Computed values

According to r²SCAN+rVV10, CdBi2 (space group I4/mmm) has a states at Fermi level with spin-orbit coupling of 0.51 per eV per atom.